First-principles data

Within r2SCAN+SOC, ZrS (P4/nmm) is found to have a density of states within about 0.2 eV of the Fermi level of 0.621 states/eV per atom and a mean Fermi velocity of 5.048 10⁵ m/s.

SnSO (Imma) was studied in MACE-MPA-0 (machine-learned potential), where its shear modulus (Hill average) equals 27.46 GPa, its Young's modulus (Hill average) equals 69.85 GPa, its Poisson's ratio (Hill average) equals 0.272, its longitudinal speed of sound in a polycrystal equals 4.255 km/s, its transverse speed of sound in a polycrystal equals 2.382 km/s and its elastic Debye temperature equals 295.4 K.